1. 4H-SiC, Be dopant on a Si site next to a Ti dopant on a Si site, 4H polytype, charge 0, spin 1, on the hexagonal site of Si and the quasi-cubic site of Si, about Cs symmetry, nucleus: Ti with 4 C at 1.99 to 2.06 Å, part of the defect, 4.33 Å from the atom with the most spin: PBEsol on HSE06 geometries Voronoi spin population of the atom 0.098 electrons
2. zircon (ZrSiO₄), La dopant on a Zr site, spin-polarized, total moment 1 μB at charge state 0 and 0 μB at charge state -1: DD-r2SCAN (remark: the carrier changes its orbital on the way; such barriers missed their lab check, and real ones can be far lower) Marcus activation energy for hole capture by the defect in charge state -1 0.01 eV
3. inward diffusion of O at the Ru(10-10) surface, the most weakly bound atom of an adsorbed layer of 10.1 O atoms/nm² (7 per cell), with the others left on the surface, from its most stable site on the surface to that up to 2.15 Å deep: BEEF-vdW on rescaled rev-vdW-DF2 geometries (remark: not checked against measurements; a lower route may have been missed; the saddle leads to a state with another adatom moved) ZPE-uncorrected overall barrier 2.65 eV
4. Si in place of Ga at the 180° domain wall on (11-20) in wurtzite GaN, the armchair inversion boundary, charge +1, one defect per 114 Å² of wall, wall moving held flat: HSE06 on r2SCAN+rVV10 geometries (remark: not checked against measurements; uncorrected for its images' field, which can attract the wall) energy barrier for the domain wall to step through the defect in the easier direction 2.820 eV, migration barrier for the domain-wall step through the defect, harder direction 2.820 eV, overall activation energy for the domain wall to cross the defect, easier direction 2.820 eV, overall activation energy for the domain wall to cross the defect, harder direction 2.820 eV
5. O vacancy with added 2 F near the interface of SiO2 on Si(001) (model 3), 0.3 angstroms inside the silicon from interface 1: HISS (remark: one site in one model; shallow levels aren't counted; includes a wider rearrangement of the stack) charge state stable for all Fermi levels in the Si band gap 0.00 e
6. clean (111) surface of copper, N atom (bonded to 2 C and Si) of intact adsorbed SiH2(NEt2)2, adsorbed at an areal density of 0.67/nm²: r2SCAN ΔSCF on r2SCAN+rVV10 geometries (remark: not checked against measurements) core-level N 1s binding-energy shift (relative to N bonded to 2 C and Si in gaseous SiH2(NEt2)2, after adding the adsorbate-free surface's work function) -0.40 eV, initial-state part of the N 1s shift (relative to N bonded to 2 C and Si in gaseous SiH2(NEt2)2, after adding the adsorbate-free surface's work function) 1.63 eV, final-state (screening) part of the N 1s shift (relative to N bonded to 2 C and Si in gaseous SiH2(NEt2)2, after adding the adsorbate-free surface's work function) -2.03 eV
7. corundum (Al₂O₃), Pt in an interstitial position, charge -1, spin 1/2, about C1 symmetry, nucleus: Al with 5 O at 1.79 to 2.07 Å, 2.31 Å from the atom with the most spin: DD-PBE0 on HSE06 geometries (remark: this charge is never the stable one; the isotropic part lacks core polarization) isotropic hyperfine parameter a for ²⁷Al 118 MHz, ²⁷Al anisotropic hyperfine constant b (A∥ = a + 2b) 6.37 MHz
8. a free-standing (100) film of 6 cation layers cut from polar orthorhombic (Pca21) HfO2, polar axis c, with 1 NH3 taken up on each face per 25 Å² cell: HSE06 on r2SCAN+rVV10 geometries (remark: not checked against measurements; the bare film is only metastable) total-energy change on adsorption per NH₃ added to the pristine slab (negative if stabilizing) -1.021 eV
9. WC in P-6m2, hexagonal, WC-type, (0001)[1-100] shear under a constant hydrostatic pressure of 8 GPa, other stress components relaxed, stress and strain relative to the hydrostatic state: r²SCAN interatomic distance of the most elongated W-C neighbor pair at 14% applied shear strain 2.410 angstrom, interatomic distance of the most elongated W-C neighbor pair at 15.7% applied shear strain 2.464 angstrom, interatomic distance of the most elongated W-C neighbor pair at 17.5% applied shear strain 2.527 angstrom, interatomic distance of the most elongated W-C neighbor pair at 21% applied shear strain 2.643 angstrom
10. a Ge dangling bond (backed by three Si) with added Cl near the interface of SiO2 on relaxed Si0.75Ge0.25(001), 0.6 Å into the Si0.75Ge0.25 from interface 2: HSE06 (remark: one site in one model) total spin magnetisation in charge state +2 0.00 μB, shortest interatomic distance from the Cl atom to a bonded neighbour, Ge, charge state +2 2.178 angstrom, atomic charge of Cl in the intrinsic atomic orbital basis, charge state +2 -0.29 e
11. HCOOH* dissociation to CHOH* and O* on the Ir(111) surface with 1.2 preadsorbed EtCp ligands per nm², surface cell area 1.61 nm²: rev-vdW-DF2 (remark: not checked against measurements) energy change of the surface reaction, each species adsorbed on its own 0.19 eV
12. (10-10)-oriented AlN with one Al–NH₂ bond per surface Al and one N–H bond per surface N, etch step *Al + *NH2 + HCl(g) + H2O(g) → *Al-Cl + H2O(g) + NH3(g) (HCl turning NH2 into NH3, with H2O as the proton's relay), 0.93 nm² surface cell: r2SCAN+rVV10 (remark: the saddle covers only a later part of the step) Al-Cl distance at the transition state (a bond that the reaction forms) 2.40 Å, O-H distance at the transition state (a bond that the reaction forms) 0.97 Å, N-H distance at the transition state (a bond that the reaction forms) 1.01 Å, chlorine–hydrogen separation in the transition state for the bond that breaks 2.55 angstrom, oxygen–hydrogen separation in the transition state for the bond that breaks 4.64 angstrom, nitrogen–aluminum separation in the transition state for the bond that breaks 2.43 angstrom
13. gas-phase reaction CoF2 + SiH4 → CoHF + SiH3F: transition-state theory on CCSD(T)//PBE0-D3(BJ) (remark: not checked against measurements; the program warned about an electronic state; oxidative addition wasn't searched) log10 of the pseudo-first-order rate constant in s⁻¹ at 100 Pa of co-reactant and 200 °C 2.1, log10 of the pseudo-first-order rate constant in s⁻¹ at 100 Pa of co-reactant and 300 °C 2.4, log10 of the pseudo-first-order rate constant in s⁻¹ at 100 Pa of co-reactant and 400 °C 2.7
14. amorphous In2O3, In atom (bonded to 6 O; 2.64 Å from the defect) at interstitial H (charge +1; as a hydroxyl; nearest metals In at 2.5 Å, In at 2.6 Å, In at 2.7 Å, In at 2.8 Å and In at 3.0 Å): r²SCAN (remark: such values missed their lab check, which had only other elements; a learned potential made the glass) C_Q(¹¹⁵In) -154 MHz, electric field gradient asymmetry parameter 0.66
15. transition state of the gas-phase protolysis NbCp(CO)4 + HCOOH → Nb(HCOO)(CO)4 + CpH, along the singlet reaction coordinate: ωB97X-D3(BJ) forming H–C bond length 1.36 angstrom, Mayer bond index for the forming H-C bond 0.49
16. gaseous Pt(CO)2(NCMe), name: (acetonitrile)dicarbonylplatinum: G0W0@ωB97X-D3(BJ)//ωB97X-D3(BJ) (remark: not checked against measurements) binding energy of occupied level 7 counted down from the HOMO, degenerate levels counted once 14.0 eV, binding energy of occupied level 8 counted down from the HOMO, degenerate levels counted once 15.7 eV, binding energy of occupied level 9 counted down from the HOMO, degenerate levels counted once 15.7 eV, binding energy of occupied level 10 counted down from the HOMO, degenerate levels counted once 16.3 eV, binding energy of occupied level 11 counted down from the HOMO, degenerate levels counted once 16.9 eV, binding energy of occupied level 12 counted down from the HOMO, degenerate levels counted once 17.3 eV
17. Re in P6₃/mmc, hexagonal, isolated 0.45 nm thick (0001) slab, 2-atomic-layer film with current flowing along [1-100] at 300 K: PBEsol on rescaled r2SCAN geometries (remark: not checked against measurements) G_ball/W 9.53 G₀/nm, G_ballistic/A 1.66 ×10¹⁵ S/m², ballistic conductance per unit area relative to bulk 1.43, CRTA conductivity divided by the bulk value at identical τ 1.32
18. gaseous GaMe(hfac), name: (hexafluoroacetylacetonato)(methyl)gallium: binary-encounter-Bethe (BEB) theory on G0W0 levels//ωB97X-D3(BJ) (remark: not checked against measurements) electron-impact ionisation rate coefficient for Maxwellian electrons at kT = 2 eV 4.2e-16 m³/s, electron-impact ionisation rate coefficient for Maxwellian electrons at kT = 3 eV 3e-15 m³/s, electron-impact ionisation rate coefficient for Maxwellian electrons at kT = 5 eV 2.1e-14 m³/s, electron-impact ionisation rate coefficient for Maxwellian electrons at kT = 10 eV 1.2e-13 m³/s
19. amorphous Si2N2O with 1.7 NH2, 3.4 OH and 3.4 NH per nm², reaction NH2* + H2O → OH* + NH3 (surface group's replacement), 1.18 nm² cell: HSE06-D3(BJ)//r2SCAN+rVV10 (remark: not checked against measurements; its edge-sharing tetrahedra may be unusually reactive; one patch of a glass that a learned potential made) E(separated products) − E(separated reactants) -0.22 eV, relative energy of the adsorbed product state before desorption (separated reactants = 0) -0.39 eV, energy change on desorption of the product molecule (adsorbed → gas) 0.17 eV
20. bare RuAl(110), ordered monolayer of the carboxylic acid C7H5F9O2 (R-COOH → RCOO* + ½ H2, R = 1H,1H,2H,2H-perfluorohexyl), 2.28 molecules per nm², 2 per cell: r2SCAN+rVV10 on rev-vdW-DF2 geometries (remark: this kind of calculation missed its lab check; r2SCAN+rVV10's magnetism here may be an artefact; such changes were mostly too negative) change in work function after coating (Δφ) -0.11 eV
21. amorphous mixed oxide of indium, gallium and zinc in the atomic proportions 1:4:1, In atom (with a share of the trapped electrons; neighbours O at 2.25, 2.30, 2.31, 2.40 and 2.64 Å; nearest metal Zn at 3.27 Å; 2.5 Å from the defect) at an O vacancy holding one H (charge -1; as H on metal; the missing O was bonded to 1 In, 1 Ga and 1 Zn; nearest metals Zn at 2.2 Å, Ga at 2.2 Å, In at 2.5 Å, Ga at 2.8 Å and Zn at 3.1 Å): LAK on r2SCAN geometries (remark: such values missed their lab check, which had only other elements; a learned potential made the glass; it may ionize in a larger cell; metals trap two of the electrons, and in HSE06 such forms are almost never as stable as charge +1) C_Q(¹¹⁵In) 166 MHz, electric field gradient asymmetry parameter 0.40
22. the first intermediate in the aqueous cleavage of the Al-N bond of Al(OH)F(H2O)-NHAl(OH)2(H2O) (a cluster model of AlN) by HF2⁻, 3 further explicit waters, etchant at 1 mol/L, a path on which the metal first binds the new group; at this point: with the bond whole and a new group other than water on the metal: B3LYP-D4/C-PCM interatomic distance r(Al-N) for the bond to the departing group 1.993 angstrom
23. amorphous InGaZn₄O₇ with an amorphous Al₂O₃ overlayer, O atom (bonded to 1 H at 0.97 Å and 3 Al at 1.91 to 1.98 Å; bonded to the added H; 1.8 Å into the amorphous Al2O3 from the interface) at interstitial H (charge +1; 1.1 Å into the amorphous Al2O3 from the interface) in a stack: HSE06 ΔSCF (remark: atoms' shifts narrowly missed their lab check; one small model of the interface) core-level shift (CLS) of O 1s from its mean binding energy inside the pristine (defect-free) amorphous Al₂O₃ 2.13 eV
24. LaCl₃(10-10) facet, reaction La(CH3COO)2* + Cl* → La vacancy + LaCl(CH3COO)2(g) at a top La atom (originally bonded to 8 Cl), 1.96 nm² surface cell: r2SCAN+rVV10 (remark: not checked against measurements) energy required for desorption of the etch product 5.06 eV
25. p(2×2) asymmetric-dimer reconstruction of clean Ge(100), N atom (in NH2; bonded to 2 H, and to Ge of the surface) of the adsorbed product of the step NH3 → NH2* + H* (NH3 dissociates at a bond to H), adsorbed at an areal density of 0.78/nm²: PBEsol ΔSCF on r2SCAN+rVV10 geometries (remark: not checked against measurements; the product may have lower forms) ΔBE(N 1s) vs. gas-phase NH₃ (reference N bonded to 3 H) -2.95 eV
26. a-SiO₂ with one OH per six Si and one extra Ir atom, averaged over the lowest-energy site in each cell: r2SCAN+rVV10 on r2SCAN geometries (remark: not checked against measurements; the glass is a bond-switching model) (1+/2+) thermodynamic transition level above the valence band edge 0.96 eV, (0/1+) thermodynamic transition level above the valence band edge 2.42 eV, (1-/0) thermodynamic transition level above the valence band edge 3.88 eV
27. reaction NiCp(NO)* → Ni(Cp)* + NO* on Al/Ni-terminated NiAl(110) precovered with 22.4 Ni per nm², surface cell area 0.94 nm²: RPBE//rev-vdW-DF2 (remark: the surface itself rearranges; the layer rearranges into a higher form than its reference, and a lower one may exist) TS energy vs. gas-phase reactant -1.77 eV
28. HfSiO4 in I41/amd, N on O's site next to N on O's site, charge +1, spin 1/2, about C1 symmetry, nucleus: Si with 3 O at 1.62 Å and 1 N at 1.76 Å, 2.56 Å from the atom with the most spin: HSE06 (remark: a lower, rearranged state exists; the isotropic part lacks core polarization) weakest principal silicon-29 hyperfine coupling -55.2 MHz, ²⁹Si hyperfine parameter A2 (principal values ordered by magnitude) -56.0 MHz, largest-magnitude principal value of the ²⁹Si hyperfine tensor -75.6 MHz
29. non-crystalline In-Zn oxide of metal composition In:Zn = 2:1, In atom (bonded to 6 O; 3.71 Å from the defect) at interstitial H (charge -1; as a hydroxyl; nearest metals In at 2.2 Å, In at 2.5 Å, Zn at 2.5 Å, In at 2.9 Å and Zn at 3.2 Å): r²SCAN (remark: such values missed their lab check, which had only other elements; a learned potential made the glass; it may ionize in a larger cell; metals trap two of the electrons, and in HSE06 such forms are almost never as stable as charge +1) C_Q(¹¹⁵In) 67 MHz, electric field gradient asymmetry parameter 0.88
30. CuAl₂ in I4/mcm, tetragonal, isolated 1.12 nm thick (101) slab, 18 atomic layers thick, terminated on each side by Al 0.34 Å above the next Cu plane before relaxation, ordered top-side N adsorption at 4.3×10¹⁴ atoms/cm²: RPBE on rescaled r2SCAN geometries (remark: partly reconstructed from the ideal cut) DOS at EF per conductor atom 0.378 states/(eV atom)
31. O interstitial near the amorphous HfO₂/monolayer MoS₂ interface, a-HfO₂ side, 5.5 Å from interface 1, nearest neighbors 1 Hf and 1 O (q = +1), 3 Hf (q = -2): HSE06+D3(BJ) (remark: one site in one model; the defect moves or rebonds away from this site; its depth differs with its charge) total spin magnetisation in charge state -2 0.00 μB, shortest interatomic distance from the O atom to a bonded neighbour, Hf, charge state -2 1.973 angstrom, atomic charge of O in the intrinsic atomic orbital basis, charge state -2 -0.75 e
32. 2D Pb₂STe (SnS prototype), top Pb+S, bottom Pb+Te, off-centring reoriented along the zigzag axis, fixed polar-form cell: LDA (remark: not checked against measurements) energy relative to the polar phase 17.86 meV per 4-atom cell